{"compound": "LiMgNi2Ti8N12", "space_group": "C2/m", "system": "u: 8.1, double counting: fixed, bands: pbesol, kelvin: 600", "method": "PBEsol+DMFT at 600 K with U = 8.1 eV and a fixed double counting", "magnetic-ion contribution to the states at the poorer edge of the DMFT gap (0 if there is no gap or a wide band sets it) [%]": 0.00}
{"compound": "Fe2P-type Pt2Ge", "space_group": "P-62m", "method": "r²SCAN", "V/N [Å³/atom]": 15.5}
{"compound": "BaCoGaN2", "space_group": "I4/mmm", "method": "r²SCAN", "formation energy from the elements [eV atom⁻¹]": -0.53}
{"compound": "Y3Si", "space_group": "Cmcm", "method": "r²SCAN", "magnetization M [μB per atom]": 0.00}
{"compound": "SrReO3", "space_group": "Pnma", "method": "r²SCAN", "magnetization M [μB per atom]": 0.00}
{"compound": "TlAuHfO5", "space_group": "P1", "method": "r²SCAN", "formation energy from the elements [eV atom⁻¹]": -1.69}
{"compound": "La2Mg2Te5", "space_group": "P-4m2", "method": "r²SCAN+rVV10", "V/N [Å³/atom]": 34.7}
{"compound": "Berthollet's salt", "space_group": "P-43m", "method": "r²SCAN", "magnetization M [μB per atom]": 0.00}
{"compound": "trisodium borate", "space_group": "P2_1/c", "method": "r²SCAN", "shear modulus G [GPa]": 27, "Young's modulus E [GPa]": 70}
{"compound": "AuCrTiMoO6", "space_group": "P1", "method": "r²SCAN+U", "largest atomic magnetic moment [μ_B]": 2.46, "magnetization [T]": 0.00, "FM stabilisation energy against the most favourable competing order [meV per magnetic atom]": -2}
{"compound": "Ni3Sn4", "space_group": "C2/m", "method": "r²SCAN", "magnetization M [μB per atom]": 0.00}
{"compound": "PmP2O6Br", "space_group": "C2/m", "method": "r²SCAN+rVV10", "remark": "4f moments left out", "magnetization M [μB per atom]": 0.00}
{"compound": "Zn2InPTe2", "space_group": "Imm2", "method": "r²SCAN+rVV10", "V/N [Å³/atom]": 27.1}
{"compound": "CuFeHf2O6", "space_group": "Pc", "method": "r²SCAN+U", "formation energy from the elements [eV atom⁻¹]": -2.80}
{"compound": "CaCu4O3", "space_group": "Pmma", "method": "r²SCAN", "remark": "the magnetic order is undecided", "largest atomic magnetic moment [μ_B]": 0.22, "FM stabilisation energy against the most favourable competing order [meV per magnetic atom]": -1}
{"compound": "Cu2Co5O8", "space_group": "P2/m", "method": "r²SCAN+U", "magnetization M [μB per atom]": 0.00}